Calculated properties

Compound, Space group, System, Functional, Remark, Result
In4As3N, P-43m, -, DFT-PBEsol, "doubtful: differences from other cells or methods may come from unequal k-meshes, smearings or other settings", estimated Vickers hardness (empirical correlation) 3.820 GPa; vL (polycrystal) 4.135 km/s; transverse acoustic velocity vT in polycrystalline form 2.068 km/s; θD from the mean sound velocity 237.8 K
V4Pd2AlBi, Cm, -, revPBE, -, E_form -0.01 eV atom⁻¹
GeSiO4, P2, -, DFT-PBEsol, doubtful, hole effective mass (harmonic mean over directions) 4.979 m0
TiMoN2, P-6m2, -1% biaxial strain in the (10-10) plane, DFT-r2SCAN, -, "near-Fermi-level density of states (DOS, window half-width ≈ 0.2 eV) 0.302 states/eV per atom; Fermi velocity averaged over the Fermi surface 2.233 10⁵ m/s"
CsPbBr2Cl, P4/mmm, "biaxial ε∥ = +1.6%, (100) plane", DFT-PBEsol, -, hole effective mass (harmonic mean over directions) 0.162 m0; E_strain 3.313 meV atom⁻¹; average in-plane stress (tensile positive) 0.871 GPa
SnCuO2, Cm, -, rVV10, -, E_form -0.93 eV atom⁻¹
Fe9Pt2Ni, P4/mmm, -, DFT-PBE, -, D_calc 10.44 g/cm^3; mean nearest-neighbor separation 2.528 angstrom
Li3Cl2Br, P-6m2, -, DFT-PBE, -, frequency of the lowest Γ-point optical mode (negative values denote imaginary frequencies) 15.77 cm^-1; average high-frequency dielectric constant 3.098
La2PN, P4/mmm, -, DFT-PBE, -, D_calc 5.694 g/cm^3; mean nearest-neighbor separation 2.862 angstrom; unit cell dimension a 4.047 angstrom; length of lattice vector c 5.747 angstrom; avg. NN distance at the La site (6 neighbors) 2.866 angstrom
AlBN2, Cm, "biaxial ε∥ = -1.6%, (100) plane", GW (G0W0@PBE), -, theoretical band gap 4.51 eV
tetragonal BaTiO3, -, "biaxial ε∥ = +2%, (110) plane", rigid-ion Morse (force field), doubtful, E_strain 10.63 meV atom⁻¹; average in-plane stress (tensile positive) 6.438 GPa
Ga4PBi2Sb, I-42m, -, DFT-PBEsol, -, unit cell dimension a 6.031 angstrom; length of lattice vector c 12.12 angstrom; D_calc 6.403 g/cm^3; mean nearest-neighbor separation 2.510 angstrom; smallest first-neighbour distance of bismuth 2.697 angstrom; longest Bi bond length in the first coordination shell 2.697 angstrom